Calculated properties

- Ge2 Ir3 La1 (space group P6/mmm, #191), Zr_La center, 1 out of 6: GGA-PBEsol lattice constant a 5.590 Å, lattice constant c 3.826 Å, mean distance from the doped site to its 20 nearest neighbours 3.366 Å, change in volume per atom -0.777 %
- Au1 Cu1 Sb2 (space group P-3m1, #164), Co_Cu center, 1 out of 9: GGA-PBEsol lattice constant a 4.267 Å, lattice constant c 5.267 Å, mean distance from the doped site to its 8 nearest neighbours 2.648 Å, change in volume per atom -0.698 %
- SnGeSeTe (space group R3m), I substituting for Te, 1 in 7: GGA-PBE lattice constant a 4.231 Å, lattice constant c 22.39 Å, mean distance from the doped site to its 3 nearest neighbours 3.127 Å, change in volume per atom 0.772 %
- tetragonal WSi2, As_Si center, dopant: As, 5.56%: GGA-PBE lattice constant a 3.239 Å, lattice constant c 7.901 Å, mean distance from the doped site to its 10 nearest neighbours 2.668 Å, change in volume per atom 0.986 %
- Hf1 N1 Ti1 (space group Pmn21, #31): GGA-PBE lattice constant a 3.151 Å, lattice constant b 5.213 Å, lattice constant c 5.116 Å, density 9.501 g/cm³, mean distance to the nearest neighbour 2.145 Å, shortest distance between two atoms 2.104 Å
- Ag (space group Cmcm): GGA-PBE lattice constant a 2.936 Å, lattice constant b 5.058 Å, lattice constant c 4.814 Å, density 10.02 g/cm³, mean distance to the nearest neighbour 2.924 Å, mean distance from Ag to its 12 nearest neighbours 2.935 Å [observed: Ag (cubic close-packed, Fm-3m): density 10.5 g/cm³]
- Al1 Ga5 N5 P1 (space group P3m1, #156): GGA-PBE lattice constant a 3.299 Å, lattice constant c 16.42 Å
- Mo1 S4 Ta1 (space group P-6m2, #187), Sb_Mo center, 1 out of 4: PBE+D3(BJ) lattice constant a 3.305 Å, lattice constant c 11.90 Å, mean distance from the doped site to its 6 nearest neighbours 2.564 Å, change in volume per atom 4.027 %
- AlAs (space group Imm2), Sn substituting for Al, under -1.5% of biaxial strain in the (110) plane, 1 in 16: GGA-PBEsol lattice constant a 3.957 Å, lattice constant b 4.115 Å, lattice constant c 5.596 Å, mean distance from the doped site to its 4 nearest neighbours 2.630 Å, change in volume per atom 1.398 %
- ordered Mo0.25W0.75GeSi (space group I4mm, #107), In_Si center (next to 5 Ge, 1 Mo and 4 W), dopant: In, 12.5%: GGA-PBEsol lattice constant a 4.629 Å, lattice constant c 16.20 Å, mean distance from the doped site to its 10 nearest neighbours 2.746 Å, change in volume per atom 2.551 %
- Ga1 Se1 (space group P63/mmc, #194): GGA-PBE lattice constant a 3.832 Å, lattice constant c 6.765 Å, density 5.740 g/cm³, mean distance to the nearest neighbour 2.785 Å, shortest distance between two atoms 2.785 Å [observed: Ga1 Se1 (hexagonal, P63/mmc): density 5.03 g/cm³]
- Cu3 Pt1 Sn4 (space group P2/m, #10), Zn_Cu center (site 3 of 3), dopant: Zn, 16.7%: GGA-PBE lattice constant a 5.210 Å, lattice constant b 4.271 Å, lattice constant c 7.249 Å, mean distance from the doped site to its 8 nearest neighbours 2.764 Å, change in volume per atom 1.871 %
- As2S3 (space group C2/m): PBE+D3(BJ) lattice constant a 12.85 Å, lattice constant b 3.576 Å, lattice constant c 8.953 Å
- ordered Ge2.5Si0.5N4 (space group Pm, #6): GGA-PBEsol lattice constant a 7.968 Å, lattice constant b 3.052 Å, lattice constant c 7.983 Å
- SiGe (space group P-6m2): GGA-PBEsol lattice constant a 3.922 Å, lattice constant c 12.86 Å
- ordered Hf0.5Zr0.5As (space group P-6m2, #187), Sb_As center (next to 6 Zr), 1 out of 16: GGA-PBE lattice constant a 3.834 Å, lattice constant c 12.90 Å, mean distance from the doped site to its 6 nearest neighbours 2.921 Å, change in volume per atom 1.165 %